Calculated properties

HSE06 run on Ge4Se3S in P-1, Al_Ge, ordered alloy, Wyckoff site 2i with 1 S and 2 Se neighbors at an average distance of 2.53 Å, chemical potentials of the pure elements (remark: not checked against measurements) finished: defect charge state q (EF at midgap) = 0.00 e
r²SCAN+rVV10 run on an adatom of Zr on free-standing monolayer ZrNCl (β) (remark: a further charge may be stable) finished: lowest-energy charge state for a mid-gap Fermi level = 2 e
HSE06 run on Ge adatom defect in free-standing monolayer h-BN finished: lowest-energy charge state for a mid-gap Fermi level = 0.00 e, highest accessible stable charge state q = 1 e, most negative stable charge state = -1 e
r²SCAN+rVV10 run on titanium occupying one tungsten site in a single layer of 2H-WS2 in vacuum with both in-plane lattice constants reduced by 2% finished: lowest-energy charge state for a mid-gap Fermi level = -1 e